Task: estimate the r²SCAN result for Ba2Zn3Ag (R-3m).
Answer: energy of formation -0.11 eV per atom